Computed values

1. isolated neutral Zn–Re atom pair, lowest of the calculated electronic states: scalar-relativistic r²SCAN energy of the next electron configuration found above the lowest (0.6 Å apart) 0.64 eV, energy of the next electron configuration found above the lowest (0.7 Å apart) 0.54 eV, energy of the next electron configuration found above the lowest (0.8 Å apart) 0.48 eV, energy of the next electron configuration found above the lowest (0.9 Å apart) 0.44 eV, energy of the next electron configuration found above the lowest (1 Å apart) 0.44 eV, energy of the next electron configuration found above the lowest (1.1 Å apart) 0.10 eV